When a Ge dangling bond (backed by two Ge and one Si) with added OH near the interface of SiO2 on relaxed Si0.25Ge0.75(001) (0.5 Å into the Si0.25Ge0.75 from interface 2) is calculated with HISS (remark: one site in one model; the site was built around H, so may be tight; a lower structure may be missing; not checked against measurements), the ΔE$_{pass}$ vs. O$_2$ and H$_2$ molecules, Fermi level at the Si$_{0.25}$Ge$_{0.75}$ midgap (exothermic < 0) is -3.52 eV and the passivation energy using H$_2$O, liberating 1/2 H$_2$, negative when exothermic, with E$_F$ at gap centre of Si$_{0.25}$Ge$_{0.75}$ is -0.76 eV.